{"compound": "[Si(C4H4O5)(OH)3]⁻(aq)", "system": "trigonal bipyramidal, singlet, ligand bound by 1 alcohol O and 1 carboxyl O, protonated at carboxyl O; ligand, in any protonation state: L-malate", "method": "B3LYP-D4/C-PCM with 12 explicit outer waters", "mean bond length from Si to the ligand's alcohol O [Å]": 1.696, "mean bond length from Si to the ligand's carboxyl O [Å]": 1.875, "mean bond length from Si to hydroxide [Å]": 1.695, "number of hydrogen bonds donated to the outer waters": 3, "number of hydrogen bonds accepted from the outer waters": 8}